Relaxed structures from a DFT study of the reaction O-Ti(OMe)3* + H2O → O-Ti(OH)(OMe)2* + MeOH (co-reactant's ligand exchange; following O-H* + Ti(OMe)4 → O-Ti(OMe)3* + MeOH; the grafted Ti is bonded to one O and one OH of the surface) on α-cristobalite SiO2(101) with 4.9 single silanols per nm²

They can include metastable forms, forms that only their symmetry keeps from distorting, and reference structures, such as a clean host or a free molecule. Many lattices were held, and may come from another functional. Learned potentials proposed many of the starting structures, and made any amorphous part.

A slab (3 C, 26 H, 68 O, 32 Si and 1 Ti atoms), relaxed in r2SCAN+rVV10 with the first 40 atoms held:
130
Lattice="12.8567 0 0 -2.0524 12.6918 0 0 0 25" pbc="T T F"
H 7.08 2.814 6
H 3.353 5.987 6
H -0.375 9.16 6
H 8.755 12.333 6
H 1.73 0.184 6.474
H 10.859 3.357 6.474
H 7.132 6.53 6.474
H 3.405 9.703 6.474
O 5.86 1.102 7.332
O 2.133 4.275 7.332
O 11.262 7.448 7.332
O 7.535 10.621 7.332
Si 6.589 2.542 7.355
Si 2.862 5.715 7.355
Si -0.866 8.888 7.355
Si 8.264 12.061 7.355
Si 2.254 0.295 7.843
O 9.267 0.518 7.774
Si 11.383 3.467 7.843
O 5.539 3.691 7.774
Si 7.656 6.64 7.843
O 1.812 6.864 7.774
Si 3.929 9.813 7.843
O 10.941 10.037 7.774
O 0 2.816 7.898
O 9.129 5.989 7.898
O 5.402 9.162 7.898
O 1.675 12.335 7.898
Si 5.232 0.017 8.345
O 2.383 1.84 8.29
Si 1.505 3.19 8.345
O 11.512 5.013 8.29
Si 10.634 6.363 8.345
O 7.785 8.186 8.29
Si 6.907 9.536 8.345
O 4.058 11.358 8.29
O 7.806 2.577 8.414
O 4.078 5.75 8.414
O 0.351 8.923 8.414
O 9.481 12.096 8.414
Si 1.653 8.067 8.849
Si 9.108 1.72 8.854
O 10.408 2.678 8.865
Si 5.378 4.89 8.852
O 6.678 5.85 8.865
O 2.956 9.021 8.867
Si 10.781 11.238 8.856
O -0.774 12.194 8.865
O 5.217 0.678 9.813
O 1.525 3.852 9.811
O 10.66 7.01 9.822
O 6.905 10.173 9.829
O 5.192 4.295 10.343
O 1.471 7.486 10.349
O 8.94 1.152 10.362
O 10.588 10.661 10.354
O 0.092 2.175 11.228
O 9.161 5.377 11.226
Si 4.558 0.45 11.268
Si 0.856 3.604 11.252
Si 9.972 6.779 11.256
O 5.447 8.565 11.312
Si 6.251 9.974 11.286
O 1.756 11.704 11.262
O 3.542 1.652 11.623
O -0.188 4.8 11.568
O 8.968 8.002 11.58
O 5.253 11.2 11.616
Si 9.427 1.395 11.892
Si 5.656 4.518 11.878
Si 1.918 7.691 11.888
Si 11.083 10.875 11.886
O 7.131 3.919 12.15
O -0.304 10.263 12.122
O 10.892 0.791 12.173
O 9.529 2.966 12.245
O 5.782 6.098 12.204
O 3.394 7.101 12.184
O 5.772 0.517 12.337
O 2.033 9.252 12.299
O -1.661 12.441 12.255
Si 12.452 1.145 12.387
O 2.012 3.662 12.373
Si 8.672 4.328 12.369
O 11.123 6.78 12.396
Si 4.95 7.461 12.392
O 7.432 9.998 12.392
Si 1.236 10.681 12.422
Si -0.413 5.905 12.732
Si 8.744 9.116 12.736
Si 5.024 12.358 12.725
Si 3.311 2.777 12.782
O 4.606 3.759 12.84
O 0.861 6.902 12.827
O 10.028 10.093 12.843
O 8.371 0.622 12.854
O -0.132 1.832 13.838
O 8.906 5.016 13.831
O 5.197 8.049 13.903
O 1.557 11.291 13.852
H 0.791 1.804 14.148
O -0.761 5.17 14.143
O 8.366 8.376 14.142
O 2.92 2.123 14.197
H 9.815 4.969 14.163
H 6.128 8.15 14.159
H 2.562 9.191 14.164
O 4.64 11.666 14.155
H -0.365 4.305 14.305
H 8.739 7.5 14.296
H 3.56 1.507 14.666
H 6.231 1.917 14.784
H 3.892 9.02 14.899
H 5.216 11.59 14.928
O 2.989 9.369 15.018
O 4.701 0.672 15.415
H -0.382 10.521 15.527
Ti 2.627 11.498 15.453
C 5.744 1.578 15.708
H 5.331 2.454 16.219
H 6.489 1.106 16.357
C 0.117 10.343 16.488
H 0.349 9.275 16.574
O 1.294 11.104 16.572
O 4.083 11.272 16.6
H -0.558 10.627 17.301
H 4.369 9.497 17.627
C 4.155 10.559 17.811
H 3.212 10.628 18.365
H 4.963 10.967 18.43

A slab (3 C, 26 H, 68 O, 32 Si and 1 Ti atoms), relaxed in r2SCAN+rVV10 with the first 40 atoms held:
130
Lattice="12.8567 0 0 -2.0524 12.6918 0 0 0 25" pbc="T T F"
H 7.08 2.814 6
H 3.353 5.987 6
H -0.375 9.16 6
H 8.755 12.333 6
H 1.73 0.184 6.474
H 10.859 3.357 6.474
H 7.132 6.53 6.474
H 3.405 9.703 6.474
O 5.86 1.102 7.332
O 2.133 4.275 7.332
O 11.262 7.448 7.332
O 7.535 10.621 7.332
Si 6.589 2.542 7.355
Si 2.862 5.715 7.355
Si -0.866 8.888 7.355
Si 8.264 12.061 7.355
Si 2.254 0.295 7.843
O 9.267 0.518 7.774
Si 11.383 3.467 7.843
O 5.539 3.691 7.774
Si 7.656 6.64 7.843
O 1.812 6.864 7.774
Si 3.929 9.813 7.843
O 10.941 10.037 7.774
O 0 2.816 7.898
O 9.129 5.989 7.898
O 5.402 9.162 7.898
O 1.675 12.335 7.898
Si 5.232 0.017 8.345
O 2.383 1.84 8.29
Si 1.505 3.19 8.345
O 11.512 5.013 8.29
Si 10.634 6.363 8.345
O 7.785 8.186 8.29
Si 6.907 9.536 8.345
O 4.058 11.358 8.29
O 7.806 2.577 8.414
O 4.078 5.75 8.414
O 0.351 8.923 8.414
O 9.481 12.096 8.414
Si 5.382 4.895 8.846
Si 9.101 1.718 8.851
O 10.408 2.669 8.867
O 6.682 5.853 8.865
Si 1.65 8.063 8.854
O 2.953 9.02 8.867
Si 10.777 11.24 8.858
O -0.77 12.188 8.866
O 5.235 0.649 9.834
O 1.548 3.798 9.838
O 10.674 7.006 9.823
O 6.946 10.184 9.819
O 8.85 1.149 10.34
O 5.213 4.324 10.346
O 1.465 7.465 10.346
O 10.554 10.701 10.366
O 9.268 5.286 11.217
O 5.47 8.506 11.193
Si 4.6 0.407 11.298
O 0.117 2.101 11.255
Si 0.889 3.523 11.284
Si 10.023 6.72 11.264
Si 6.271 9.914 11.251
O 1.757 11.683 11.275
O -0.144 4.731 11.595
O 8.978 7.902 11.611
O 5.248 11.11 11.6
O 3.608 1.62 11.684
Si 9.393 1.312 11.857
Si 5.712 4.552 11.868
Si 1.936 7.664 11.884
Si 11.045 10.863 11.903
O 10.86 0.665 11.969
O 7.176 3.927 12.124
O 3.422 7.078 12.133
O -0.337 10.229 12.063
O 5.832 6.12 12.242
O 9.533 2.869 12.275
Si 4.966 7.476 12.344
O 2.029 9.23 12.26
O 5.787 0.418 12.401
Si 12.363 1.1 12.389
O 2.038 3.57 12.425
Si 8.732 4.265 12.364
O 11.184 6.74 12.39
O 7.426 9.901 12.383
Si 1.202 10.614 12.364
O -1.706 12.402 12.389
Si -0.364 5.848 12.745
Si 8.744 9.035 12.746
O 8.369 0.529 12.841
Si 3.4 2.782 12.801
O 4.657 3.799 12.823
O 0.907 6.851 12.837
O 10.017 10.026 12.844
Si 5.042 12.228 12.753
O 12.397 1.883 13.796
O 8.961 4.97 13.821
O 5.198 8.189 13.801
O 1.41 11.24 13.829
H 6.117 8.177 14.112
H -0.464 4.169 14.217
H 9.87 4.93 14.155
O -0.709 5.105 14.154
O 8.384 8.308 14.163
H 4.905 10.547 14.231
O 4.75 11.5 14.183
O 3.195 2.193 14.293
H 8.699 7.402 14.275
H 0.053 1.547 14.59
H 3.893 1.649 14.729
H 6.457 1.688 15.028
H 1.807 1.841 15.369
Ti 2.044 11.596 15.497
O 4.831 0.573 15.637
H -0.817 10.31 15.596
O 1.063 1.401 15.825
C 6.067 1.204 15.931
H 3.791 8.37 15.857
H 1.449 0.545 16.085
H 2.058 8.308 16.25
O 2.899 10.194 16.158
H 6.801 0.476 16.283
O 0.477 11.712 16.423
C 3.001 8.822 16.463
C -0.467 10.664 16.575
H 5.904 1.965 16.699
H -0.03 9.824 17.125
H -1.325 11.039 17.141
H 3.239 8.704 17.524

A slab (3 C, 26 H, 68 O, 32 Si and 1 Ti atoms), relaxed in r2SCAN+rVV10 with the first 40 atoms held:
130
Lattice="12.8567 0 0 -2.0524 12.6918 0 0 0 25" pbc="T T F"
H 7.08 2.814 6
H 3.353 5.987 6
H -0.375 9.16 6
H 8.755 12.333 6
H 1.73 0.184 6.474
H 10.859 3.357 6.474
H 7.132 6.53 6.474
H 3.405 9.703 6.474
O 5.86 1.102 7.332
O 2.133 4.275 7.332
O 11.262 7.448 7.332
O 7.535 10.621 7.332
Si 6.589 2.542 7.355
Si 2.862 5.715 7.355
Si -0.866 8.888 7.355
Si 8.264 12.061 7.355
Si 2.254 0.294 7.843
O 9.266 0.518 7.774
Si 11.383 3.467 7.843
O 5.539 3.691 7.774
Si 7.656 6.64 7.843
O 1.812 6.864 7.774
Si 3.929 9.813 7.843
O 10.942 10.037 7.774
O 0 2.816 7.898
O 9.129 5.989 7.898
O 5.402 9.162 7.898
O 1.675 12.335 7.898
Si 5.232 0.017 8.345
O 2.383 1.84 8.29
Si 1.505 3.19 8.345
O 11.512 5.013 8.29
Si 10.634 6.363 8.345
O 7.785 8.186 8.29
Si 6.907 9.536 8.345
O 4.058 11.358 8.29
O 7.806 2.577 8.414
O 4.078 5.75 8.414
O 0.351 8.923 8.414
O 9.48 12.096 8.414
Si 1.643 8.062 8.845
Si 9.108 1.721 8.855
O 10.409 2.678 8.866
Si 5.378 4.892 8.856
O 6.68 5.851 8.865
O 2.954 9.012 8.869
Si 10.786 11.238 8.852
O -0.774 12.199 8.866
O 5.242 0.684 9.814
O 1.541 3.846 9.815
O 10.655 7.021 9.82
O 6.902 10.138 9.846
O 1.366 7.449 10.308
O 8.952 1.152 10.364
O 5.208 4.317 10.357
O 10.633 10.655 10.354
O 0.108 2.166 11.225
O 9.212 5.362 11.235
Si 4.603 0.435 11.273
Si 0.879 3.59 11.256
Si 10.013 6.769 11.271
Si 6.303 9.949 11.331
O 1.832 11.677 11.252
O 5.516 8.548 11.452
O 3.562 1.611 11.644
O -0.159 4.781 11.591
O 9.001 7.972 11.652
O 5.31 11.179 11.667
Si 1.945 7.629 11.806
Si 9.453 1.385 11.891
Si 5.683 4.528 11.894
O 3.406 6.95 11.87
Si -1.687 10.876 11.87
O 7.162 3.92 12.141
O -0.221 10.261 12.118
O 10.918 0.766 12.158
O 2.127 9.189 12.159
O -1.598 12.444 12.237
O 9.562 2.955 12.255
O 5.791 6.087 12.294
O 5.806 0.512 12.355
Si 12.476 1.126 12.374
O 2.035 3.622 12.382
Si 8.704 4.318 12.373
O 11.182 6.781 12.388
Si 4.86 7.409 12.412
O 7.526 10.02 12.396
Si 1.35 10.591 12.366
Si -0.361 5.905 12.74
Si 3.347 2.758 12.781
O 4.647 3.724 12.84
O 0.927 6.879 12.824
Si 8.836 9.142 12.753
O 10.123 10.106 12.841
Si 5.057 12.35 12.754
O 8.4 0.625 12.861
O -0.119 1.792 13.84
O 8.926 5.009 13.837
O 1.711 11.178 13.812
O 4.691 7.896 13.934
H 0.806 1.782 14.138
O 2.977 2.122 14.22
H 9.84 4.993 14.159
O -0.722 5.19 14.161
O 8.56 8.493 14.236
O 4.688 11.705 14.213
H -0.319 4.331 14.336
H 8.624 7.531 14.303
H 5.267 8.561 14.358
H 5.301 11.029 14.582
H 3.667 1.599 14.705
H 6.161 2.212 14.669
H 7.16 9.344 15.048
O 6.267 9.72 15.2
H -0.522 11.693 15.233
O 4.914 0.757 15.433
Ti 2.599 11.617 15.373
C 6.003 1.646 15.595
H 6.923 1.104 15.832
H 6.059 9.664 16.139
C -0.163 11.956 16.237
H 1.852 0.356 16.349
O 3.638 10.419 16.274
H 5.783 2.35 16.404
O 1.149 11.485 16.427
H 3.32 8.392 16.479
H -0.823 11.502 16.982
C 3.262 9.312 17.07
H 2.242 9.433 17.451
H 3.946 9.232 17.924

A slab (3 C, 24 H, 67 O, 32 Si and 1 Ti atoms), relaxed in r2SCAN+rVV10 with the first 40 atoms held:
127
Lattice="12.8567 0 0 -2.0524 12.6918 0 0 0 25" pbc="T T F"
H 7.08 2.814 6
H 3.353 5.987 6
H -0.375 9.16 6
H 8.755 12.333 6
H 1.73 0.184 6.474
H 10.859 3.357 6.474
H 7.132 6.53 6.474
H 3.405 9.703 6.474
O 5.86 1.102 7.332
O 2.133 4.275 7.332
O 11.262 7.448 7.332
O 7.535 10.621 7.332
Si 6.589 2.542 7.355
Si 2.862 5.715 7.355
Si -0.866 8.888 7.355
Si 8.264 12.061 7.355
Si 2.254 0.295 7.843
O 9.267 0.518 7.774
Si 11.383 3.467 7.843
O 5.539 3.691 7.774
Si 7.656 6.64 7.843
O 1.812 6.864 7.774
Si 3.929 9.813 7.843
O 10.941 10.037 7.774
O 0 2.816 7.898
O 9.129 5.989 7.898
O 5.402 9.162 7.898
O 1.675 12.335 7.898
Si 5.232 0.017 8.345
O 2.383 1.84 8.29
Si 1.505 3.19 8.345
O 11.512 5.013 8.29
Si 10.634 6.363 8.345
O 7.785 8.186 8.29
Si 6.907 9.536 8.345
O 4.058 11.358 8.29
O 7.806 2.577 8.414
O 4.078 5.75 8.414
O 0.351 8.923 8.414
O 9.481 12.096 8.414
Si 9.107 1.719 8.855
O 10.408 2.677 8.865
Si 5.379 4.892 8.853
O 6.68 5.85 8.865
Si 1.651 8.063 8.851
O 2.953 9.021 8.866
Si 10.781 11.238 8.853
O -0.774 12.195 8.866
O 5.217 0.683 9.814
O 1.524 3.839 9.819
O 10.66 7.009 9.822
O 6.913 10.181 9.826
O 1.46 7.456 10.335
O 10.588 10.657 10.349
O 8.936 1.147 10.36
O 5.198 4.317 10.353
O 0.078 2.176 11.246
O 9.185 5.357 11.23
Si 4.559 0.463 11.27
Si 0.849 3.602 11.259
Si 9.978 6.771 11.257
O 5.454 8.539 11.258
Si 6.252 9.947 11.275
O 1.738 11.73 11.262
O 3.55 1.669 11.636
O -0.182 4.807 11.576
O 8.963 7.984 11.581
O 5.241 11.158 11.627
Si 9.411 1.372 11.896
Si 5.665 4.547 11.887
Si 1.932 7.692 11.867
Si 11.08 10.865 11.881
O 3.4 7.076 12.134
O -0.306 10.25 12.117
O 10.88 0.771 12.175
O 7.134 3.931 12.157
O 5.795 6.117 12.244
O 2.063 9.263 12.19
O 5.77 0.517 12.343
O 9.514 2.941 12.262
O -1.663 12.432 12.254
Si 12.438 1.13 12.39
O 2.001 3.653 12.389
Si 8.681 4.318 12.376
O 11.13 6.788 12.395
Si 4.939 7.48 12.382
O 7.424 9.969 12.393
Si 1.245 10.645 12.373
Si -0.399 5.925 12.732
Si 8.744 9.098 12.739
Si 5.004 12.321 12.726
O 8.353 0.589 12.844
Si 3.322 2.801 12.786
O 4.61 3.785 12.844
O 0.87 6.923 12.823
O 10.023 10.087 12.835
O 8.921 5.01 13.836
O 1.55 11.252 13.823
O -0.151 1.798 13.853
O 5.145 8.141 13.857
O -0.746 5.197 14.15
H 0.773 1.79 14.152
O 2.96 2.16 14.222
H 9.834 4.973 14.16
H 6.056 8.145 14.186
O 8.401 8.364 14.153
O 4.594 11.67 14.171
H -0.333 4.343 14.322
H 8.746 7.471 14.282
H 4.919 10.803 14.448
H 6.248 2.091 14.63
H 3.656 1.663 14.726
H -0.73 11.265 15.265
Ti 2.396 11.688 15.401
O 4.873 0.797 15.467
C 6.031 1.602 15.587
H 6.898 1.003 15.879
O 3.445 10.421 16.155
H 5.857 2.374 16.344
C -0.458 11.62 16.267
H 3.26 8.391 16.409
O 0.938 11.606 16.428
H -0.843 12.638 16.4
C 3.21 9.313 16.996
H -0.922 10.969 17.015
H 2.226 9.386 17.473
H 3.98 9.279 17.772

A slab (3 C, 24 H, 67 O, 32 Si and 1 Ti atoms), relaxed in r2SCAN+rVV10 with the first 40 atoms held:
127
Lattice="12.8567 0 0 -2.0524 12.6918 0 0 0 25" pbc="T T F"
H 7.08 2.814 6
H 3.353 5.987 6
H -0.375 9.16 6
H 8.755 12.333 6
H 1.73 0.184 6.474
H 10.859 3.357 6.474
H 7.132 6.53 6.474
H 3.405 9.703 6.474
O 5.86 1.102 7.332
O 2.133 4.275 7.332
O 11.262 7.448 7.332
O 7.535 10.621 7.332
Si 6.589 2.542 7.355
Si 2.862 5.715 7.355
Si -0.866 8.888 7.355
Si 8.264 12.061 7.355
Si 2.254 0.294 7.843
O 9.266 0.518 7.774
Si 11.383 3.467 7.843
O 5.539 3.691 7.774
Si 7.656 6.64 7.843
O 1.812 6.864 7.774
Si 3.929 9.813 7.843
O 10.942 10.037 7.774
O 0 2.816 7.898
O 9.129 5.989 7.898
O 5.402 9.162 7.898
O 1.675 12.335 7.898
Si 5.232 0.017 8.345
O 2.383 1.84 8.29
Si 1.505 3.19 8.345
O 11.512 5.013 8.29
Si 10.634 6.363 8.345
O 7.785 8.186 8.29
Si 6.907 9.536 8.345
O 4.058 11.358 8.29
O 7.806 2.577 8.414
O 4.078 5.75 8.414
O 0.351 8.923 8.414
O 9.48 12.096 8.414
Si 1.647 8.064 8.85
Si 10.778 11.24 8.848
Si 9.109 1.719 8.853
O 10.409 2.677 8.866
Si 5.376 4.893 8.86
O 6.682 5.844 8.868
O 2.954 9.017 8.869
O -0.771 12.191 8.867
O 5.237 0.642 9.847
O 1.535 3.869 9.799
O 10.648 6.997 9.831
O 6.986 10.144 9.829
O 1.418 7.481 10.339
O 10.557 10.679 10.344
O 8.941 1.139 10.352
O 5.17 4.339 10.368
O 0.165 2.123 11.19
Si 0.888 3.573 11.236
Si 4.643 0.357 11.324
O 9.227 5.336 11.282
Si 10.01 6.755 11.292
O 5.502 8.496 11.26
Si 6.322 9.895 11.27
O 1.819 11.624 11.27
O 5.323 11.132 11.539
O -0.176 4.727 11.605
O 9.004 7.962 11.656
O 3.607 1.525 11.762
Si 9.439 1.348 11.881
Si 5.671 4.52 11.902
Si 1.943 7.634 11.861
Si 11.094 10.86 11.857
O 3.422 7.014 12.006
O -0.3 10.193 11.999
O 10.926 0.756 12.114
O 7.143 3.89 12.089
Si 12.477 1.115 12.345
O 9.533 2.912 12.265
O 2.081 3.63 12.318
O 5.779 6.073 12.338
O 2.063 9.187 12.299
Si 1.229 10.569 12.349
O -1.606 12.419 12.269
O 5.822 0.347 12.435
Si 8.678 4.279 12.388
O 11.196 6.758 12.393
Si 4.936 7.452 12.372
O 7.459 9.905 12.417
Si 5.122 12.19 12.744
O 8.41 0.545 12.833
Si 3.35 2.749 12.793
Si -0.368 5.859 12.751
O 0.926 6.83 12.833
Si 8.808 9.095 12.807
O 10.068 10.108 12.846
O 4.652 3.702 12.866
O -0.146 1.844 13.792
O 1.376 11.223 13.817
O 8.798 4.91 13.878
O 5.097 8.098 13.853
H 5.032 9.059 13.959
H 0.787 1.944 14.051
O 4.993 11.3 14.091
H -0.482 4.198 14.236
O -0.681 5.142 14.179
H 9.683 5.131 14.195
O 2.836 2.242 14.252
O 8.699 8.459 14.289
H 7.952 7.878 14.46
H 3.085 1.433 14.717
H 4.431 11.633 14.827
H 6.088 1.391 15.213
H 0.829 8.309 15.277
Ti 1.638 11.498 15.587
H 0.461 0.159 15.883
O 3.282 12.267 15.87
O 2.514 0.066 16.082
C 5.737 0.913 16.135
H 2.388 8.1 16.116
C 1.385 8.531 16.193
O 1.481 9.927 16.389
H 4.903 1.495 16.539
C 1.24 0.358 16.625
H 6.553 0.902 16.863
H 1.207 1.416 16.899
H 0.865 8.085 17.045
H -0.992 12.441 17.515

A slab (3 C, 24 H, 67 O, 32 Si and 1 Ti atoms), relaxed in r2SCAN+rVV10 with the first 40 atoms held:
127
Lattice="12.8567 0 0 -2.0524 12.6918 0 0 0 25" pbc="T T F"
H 7.08 2.814 6
H 3.353 5.987 6
H -0.375 9.16 6
H 8.755 12.333 6
H 1.73 0.184 6.474
H 10.859 3.357 6.474
H 7.132 6.53 6.474
H 3.405 9.703 6.474
O 5.86 1.102 7.332
O 2.133 4.275 7.332
O 11.262 7.448 7.332
O 7.535 10.621 7.332
Si 6.589 2.542 7.355
Si 2.862 5.715 7.355
Si -0.866 8.888 7.355
Si 8.264 12.061 7.355
Si 2.254 0.294 7.843
O 9.266 0.518 7.774
Si 11.383 3.467 7.843
O 5.539 3.691 7.774
Si 7.656 6.64 7.843
O 1.812 6.864 7.774
Si 3.929 9.813 7.843
O 10.942 10.037 7.774
O 0 2.816 7.898
O 9.129 5.989 7.898
O 5.402 9.162 7.898
O 1.675 12.335 7.898
Si 5.232 0.017 8.345
O 2.383 1.84 8.29
Si 1.505 3.19 8.345
O 11.512 5.013 8.29
Si 10.634 6.363 8.345
O 7.785 8.186 8.29
Si 6.907 9.536 8.345
O 4.058 11.358 8.29
O 7.806 2.577 8.414
O 4.078 5.75 8.414
O 0.351 8.923 8.414
O 9.48 12.096 8.414
Si 9.108 1.719 8.855
O 10.408 2.677 8.866
Si 5.379 4.893 8.853
O 6.68 5.85 8.865
Si 1.651 8.064 8.851
O 2.953 9.021 8.867
Si 10.781 11.238 8.853
O -0.774 12.195 8.867
O 5.22 0.682 9.815
O 1.523 3.839 9.819
O 10.66 7.01 9.821
O 6.917 10.183 9.826
O 1.461 7.461 10.338
O 10.586 10.658 10.349
O 8.937 1.148 10.361
O 5.199 4.316 10.352
O 0.075 2.179 11.25
O 9.184 5.36 11.231
Si 4.559 0.463 11.269
Si 0.848 3.604 11.259
Si 9.977 6.773 11.257
O 5.452 8.544 11.258
Si 6.253 9.951 11.274
O 1.734 11.731 11.26
O 3.552 1.672 11.631
O -0.18 4.812 11.577
O 8.963 7.986 11.581
O 5.245 11.165 11.624
Si 9.41 1.375 11.897
Si 5.666 4.549 11.886
Si 1.932 7.698 11.87
Si 11.078 10.866 11.88
O 3.4 7.081 12.138
O -0.309 10.25 12.114
O 10.878 0.773 12.18
O 7.133 3.934 12.162
O 5.794 6.12 12.239
O 2.062 9.268 12.196
O 5.766 0.514 12.348
O 9.515 2.945 12.262
O -1.664 12.433 12.252
Si 12.436 1.131 12.392
O 2.001 3.655 12.389
Si 8.681 4.322 12.378
O 11.13 6.791 12.394
Si 4.94 7.484 12.381
O 7.422 9.969 12.395
Si 1.24 10.649 12.374
Si -0.399 5.93 12.732
Si 8.743 9.099 12.741
Si 5.005 12.323 12.726
O 8.349 0.596 12.846
Si 3.323 2.802 12.781
O 4.61 3.787 12.844
O 0.871 6.928 12.824
O 10.02 10.089 12.835
O 8.924 5.013 13.837
O 1.538 11.265 13.821
O -0.148 1.794 13.857
O 5.152 8.139 13.858
H 0.779 1.785 14.15
O 2.961 2.157 14.216
H 9.838 4.977 14.158
O -0.746 5.202 14.15
H 6.064 8.14 14.185
O 8.4 8.364 14.154
O 4.602 11.662 14.17
H -0.327 4.352 14.328
H 8.744 7.472 14.284
H 4.94 10.798 14.441
H 3.649 1.636 14.707
H 6.196 2.119 14.665
Ti 2.421 11.645 15.396
H -0.73 11.7 15.351
O 4.855 0.763 15.453
C 5.987 1.598 15.607
H 6.869 1.015 15.888
O 3.472 10.372 16.133
H 3.248 8.336 16.323
C -0.337 11.967 16.341
H 5.788 2.344 16.383
H 1.652 0.364 16.465
O 0.995 11.532 16.472
C 3.205 9.241 16.937
H -0.951 11.488 17.11
H 2.216 9.32 17.401
H 3.965 9.172 17.722

A slab (2 C, 22 H, 67 O, 32 Si and 1 Ti atoms), relaxed in r2SCAN+rVV10 with the first 40 atoms held:
124
Lattice="12.8567 0 0 -2.0524 12.6918 0 0 0 25" pbc="T T F"
H 7.08 2.814 6
H 3.353 5.987 6
H -0.375 9.16 6
H 8.755 12.333 6
H 1.73 0.184 6.474
H 10.859 3.357 6.474
H 7.132 6.53 6.474
H 3.405 9.703 6.474
O 5.86 1.102 7.332
O 2.133 4.275 7.332
O 11.262 7.448 7.332
O 7.535 10.621 7.332
Si 6.589 2.542 7.355
Si 2.862 5.715 7.355
Si -0.866 8.888 7.355
Si 8.264 12.061 7.355
Si 2.254 0.295 7.843
O 9.267 0.518 7.774
Si 11.383 3.467 7.843
O 5.539 3.691 7.774
Si 7.656 6.64 7.843
O 1.812 6.864 7.774
Si 3.929 9.813 7.843
O 10.941 10.037 7.774
O 0 2.816 7.898
O 9.129 5.989 7.898
O 5.402 9.162 7.898
O 1.675 12.335 7.898
Si 5.232 0.017 8.345
O 2.383 1.84 8.29
Si 1.505 3.19 8.345
O 11.512 5.013 8.29
Si 10.634 6.363 8.345
O 7.785 8.186 8.29
Si 6.907 9.536 8.345
O 4.058 11.358 8.29
O 7.806 2.577 8.414
O 4.078 5.75 8.414
O 0.351 8.923 8.414
O 9.481 12.096 8.414
Si 9.107 1.719 8.855
O 10.408 2.676 8.866
Si 5.379 4.892 8.852
O 6.681 5.85 8.864
Si 1.651 8.063 8.851
O 2.953 9.021 8.866
Si 10.782 11.238 8.853
O -0.775 12.196 8.866
O 5.217 0.687 9.812
O 1.522 3.84 9.818
O 10.659 7.006 9.823
O 6.917 10.184 9.825
O 1.457 7.454 10.334
O 8.933 1.146 10.361
O 5.198 4.318 10.352
O 10.599 10.656 10.351
O 0.071 2.179 11.243
O 9.189 5.352 11.238
O 5.46 8.532 11.245
Si 4.556 0.464 11.266
Si 0.844 3.604 11.256
Si 9.979 6.768 11.26
Si 6.255 9.941 11.273
O 1.734 11.732 11.252
O 3.549 1.67 11.637
O -0.185 4.81 11.576
O 8.963 7.981 11.585
O 5.238 11.147 11.628
Si 9.406 1.366 11.898
Si 5.666 4.548 11.887
Si 1.934 7.692 11.864
Si 11.085 10.869 11.883
O 3.403 7.076 12.123
O -0.302 10.261 12.138
O 10.876 0.767 12.173
O 7.132 3.929 12.16
O 5.798 6.116 12.245
O 2.064 9.263 12.181
O 5.768 0.509 12.341
O 9.508 2.933 12.27
O -1.664 12.438 12.252
Si 12.433 1.133 12.388
O 1.996 3.654 12.386
Si 8.68 4.314 12.382
O 11.132 6.792 12.397
Si 4.942 7.481 12.374
O 7.424 9.965 12.393
Si 1.255 10.649 12.372
Si -0.397 5.927 12.733
Si 8.747 9.098 12.741
Si 4.999 12.31 12.724
O 8.35 0.575 12.844
Si 3.318 2.805 12.783
O 4.608 3.787 12.842
O 0.874 6.923 12.822
O 10.024 10.09 12.832
O 8.919 5.002 13.843
O 5.147 8.152 13.843
O 1.588 11.261 13.815
O -0.158 1.802 13.851
H 0.766 1.795 14.15
O 2.957 2.169 14.222
H 9.832 4.968 14.165
O -0.744 5.199 14.15
H 6.05 8.141 14.189
O 8.411 8.37 14.159
O 4.578 11.656 14.169
H -0.329 4.346 14.325
H 8.76 7.481 14.293
H 6.296 2.136 14.534
H 4.926 10.802 14.458
H 3.671 1.7 14.728
H -0.683 11.26 15.218
O 4.932 0.857 15.412
Ti 2.432 11.759 15.377
C 6.098 1.657 15.5
H 6.966 1.054 15.78
O 3.491 10.526 16.223
C -0.44 11.697 16.194
H 1.185 0.012 16.251
H 5.943 2.436 16.253
O 0.953 11.757 16.367
H 3.123 9.967 16.915
H -0.881 11.081 16.983
